DFT results

crystal, symmetry, case, functional, remark, result
interstitial O in amorphous InGaZnO4, -, "charge -1, with O bonded to Ga at 1.90 Å, Zn at 1.94 Å, Zn at 2.07 Å", r²SCAN, a learned potential made the glass, Bader charge of that O -0.96 e
amorphous SiO2 with 4.1 OH per nm², -, "dichlorobis(cyclopentadienyl)hafnium adsorbed on a full inhibitor layer of (dimethylamino)trimethylsilane (bound by SiMe3(NMe2) + H* → SiC3H9* + C2H7N; 2.8 per nm²), less one molecule per cell,, 1.45 nm² cell", transition-state theory on r2SCAN+rVV10, not checked against measurements; one patch of a glass that a learned potential made; the slab has a lower form; with estimated vibrations, Arrhenius activation energy of molecular desorption (250 °C) 0.74 eV; log10 of the prefactor of molecular desorption in s⁻¹ (250 °C) 17.6; log10 of the rate constant of molecular desorption in s⁻¹ (150 °C) 8.9; log10 of the rate constant of molecular desorption in s⁻¹ (250 °C) 10.6; log10 of the rate constant of molecular desorption in s⁻¹ (350 °C) 11.7
hydrogen-terminated Si(001)-2×1 surface with SB steps in the non-rebonded configuration, -, "reaction H* + H* → H2(g) (recombinative desorption) at two neighbouring atoms of a step's edge (Ge-H and Ge-H), surface cell area 4.73 nm²", rev-vdW-DF2//r2SCAN+rVV10, "r2SCAN+rVV10 missed its lab check on barriers; a spin crossing wasn't calculated; a state with two lone dangling bonds may have a lower, spin-polarized form; includes a rearrangement after desorption", "overall barrier (largest rise from any state to a later one, desorption included) 1.63 eV"
the reaction Ti(NH2)F* → Ti(NH2)* + F* on N/Ti-terminated TiN(100), -, -, optB88-vdW//rev-vdW-DF2, this method puts whole depositions too far uphill, reaction energy (each species adsorbed separately) 1.58 eV
hexagonal WC, "P-6m2, #187", "oxygen interstitial defect, in 1 bar H2O + 1 bar H2, provided no compound precipitates", r2SCAN+rVV10 on rescaled r2SCAN geometries, not checked against measurements, log10 of the solubility in O atoms per host atom (100 °C) -60.4; log10 of the solubility in O atoms per host atom (400 °C) -34.7; log10 of the solubility in O atoms per host atom (800 °C) -22.7
Cu(111) with adsorbed CH2OH, -, -, rev-vdW-DF2, -, net Bader charge on the adsorbate -0.26 e; work function change on adsorption (one adsorbate per 0.9 nm²) -0.45 eV; highest harmonic wavenumber of the adsorbate 3567 cm-1
"freestanding ZrO2 membrane with (100) faces and 2 cation layers, derived from the antipolar orthorhombic Pbca polymorph", -, "indices defined for lattice constants 10.1, 5.3, 5.1 Å, nothing adsorbed", HSE06 on r2SCAN+rVV10 geometries, not checked against measurements; the k-mesh can miss a band edge, ionisation energy (mean of both faces) 8.21 eV; electron affinity (mean of both faces) 3.00 eV; calculated band gap (counting any surface states) 5.21 eV
aq. reaction producing CH3COOH + SiH(SiH3)2(OSiH2OH) from CH3C(O)OOH + SiH(SiH3)2(SiH2OH), -, "solutes in molecular (undissociated) form, 1 M in pure water, implicit solvation only", LC-ωPBE-D3(BJ)/SMD//B3LYP-D4, checked against only a few measurements, Gibbs energy of reaction at 25 °C -504.2 kJ/mol